DFT results

Crystal & Symmetry & Functional & Remark & E$_{mix}$ (ref. LaPd$_5$ and LaPt$_5$, both P6/mmm) [meV/atom] \\
\hline
LaPd3Pt2 & P6/mmm & PBE & doubtful: it includes the strain energy of another functional's geometry & 16.53 \\